The (010) surface plane of As4Ca5P4 in C2/m (12.1 Å film) was studied in r2SCAN+D3(BJ), where its E_vac − E_VBM equals 3.79 eV.
La2IrPd in P4/mmm was studied in PET-OMAD-S (machine-learned potential) (remark: without LO-TO splitting), where its maximum zone-center phonon frequency (no LO-TO splitting) equals 140 cm⁻¹.
Ag_Pt in Cu2FePt in I-4m2 (1 in 8) was studied in r2SCAN, where its energy of substitution equals 1.65 eV.
Within r2SCAN, CrFe2V in F-43m (remark: doubtful) is found to have a bulk modulus B of 163 GPa.
Within PBEsol, Ga substituting for Si (site 2 of 2) in CaZrMn4Si4 in P4/mmm (1 in 16) (remark: doubtful: the average over energy may be far from the value at the Fermi level itself, and can even change the other way) is found to have a spin polarisation near the Fermi level of 2.50 %.
H_i[0] in B2MnO6Ti in R-3 (40-atom cell, from the pure elements) was studied in r2SCAN, where its formation energy E_f equals 1.35 eV.
Within PBEsol, the (110) surface plane of CaLa2Mg in P4/mmm (5.7 Å film) is found to have a workfunction of 3.08 eV.
In_Cd in CdHgMg2Se4 in P3m1 (1 in 4) was studied in r2SCAN+D3(BJ), where its calculated largest gap near E_F equals 0.780 eV and its calculated gap between the highest occupied and lowest unoccupied levels equals 0.000 eV.
The (100) surface plane of arsenopyrite-type AsFeTe (11.2 Å film) was studied in N12-SX, where its E_vac − E_VBM equals 5.47 eV.
V_Cl[0] in AgClCs2 in Cmcm (40-atom cell, from the pure elements) was studied in PBEsol, where its formation energy E_f equals 4.26 eV.
The (010) surface plane of TaTi3W4 in Cmm2 (9.0 Å film) was studied in EAM (force field), where its surface energy σ equals 1.99 J m⁻².
Within TASK, a 2D slab of Cl2Se2Zr in C2/m (1 layer) is found to have a calculated band gap E_g of 2.18 eV.
Within vdW-DF-C09, Cd_In in B2InO6Sr in R-3 (1 in 4) is found to have a DOS within ~0.4 eV of E_F of 0.469 states/eV per atom.
Within HSE06, a (001)-oriented slab of MgPtSc (about 8 Å thick (on the ordered crystal's own axes), with Hf for the outermost Sc) is found to have a DOS within ~0.2 eV of E_F of 0.607 states/eV per atom.
Within r2SCAN+D3(BJ), Ir_Nb in monoclinic lanthanum niobate (1 in 4) is found to have a net spin magnetic moment per cell of 2 Bohr magnetons.
Within HISS, HfN4Nb2Zr in P3m1 is found to have a DOS within ~0.4 eV of E_F of 0.156 states/eV per atom.